With LDA, we obtain for an ultrathin sheet of stannic sulfide (biaxially strained in plane by +1.5%) a lowest optical phonon at the zone centre (negative if imaginary) of 196.2 cm⁻¹. Calculations on ZrSi5Ge6 in C2 with SevenNet-l3i5 (machine-learned potential) yield a lowest optical phonon at the zone centre (negative if imaginary) of 40.70 cm⁻¹. With r2SCAN, we obtain for rock-salt yttrium monoselenide in Fm-3m, no. 225 (biaxially strained by +2.4% in the (001) plane) a lowest optical phonon at the zone centre (negative if imaginary) of 176.9 cm⁻¹. With PBEsol, we obtain for marcasite-type ruthenium ditelluride a lowest optical phonon at the zone centre (negative if imaginary) of 101.6 cm⁻¹. With GFN1-xTB (tight binding), we obtain for Mo3HfS8 in P-6m2 (remark: doubtful: it relaxed to a cell whose proportions differ from the given one's by over 8%) a lowest optical phonon at the zone centre (negative if imaginary) of 14.11 cm⁻¹. Calculations on Ni₃CuFe₈ in P-3m1, no. 164 with SevenNet-0 (machine-learned potential) yield a lowest optical phonon at the zone centre (negative if imaginary) of 21.74 cm⁻¹. Calculations on Ti4BNS2 in P-3m1 with PET-OMat-S (machine-learned potential) yield a lowest optical phonon at the zone centre (negative if imaginary) of 142.2 cm⁻¹. Calculations on ZnCs₄Cl₆ in Im-3m, no. 229 (pressure: 3 GPa) with PBEsol yield a lowest optical phonon at the zone centre (negative if imaginary) of 27.54 cm⁻¹ and a mean electronic relative permittivity of 2.729. With MACE-MPA-0 (machine-learned potential), we obtain for Cu₂PtCo in P4mm, no. 99 a lowest optical phonon at the zone centre (negative if imaginary) of 100.1 cm⁻¹. Calculations on RbK3Se2 in P6/mmm with PBEsol yield a lowest optical phonon at the zone centre (negative if imaginary) of -49.64 cm⁻¹. Calculations on Li₉P₂N in R-3m, no. 166 (biaxially strained by -1.5% in the (10-10) plane) with PBEsol yield a lowest optical phonon at the zone centre (negative if imaginary) of -101.5 cm⁻¹, a mean electronic relative permittivity of 5.741 and a long-wavelength refractive index (mean over directions) of 2.396. With PET-MAD-S 1.6+D3(BJ) (machine-learned potential), we obtain for In₆BAs₇ in R3m, no. 160 a lowest optical phonon at the zone centre (negative if imaginary) of 25.45 cm⁻¹.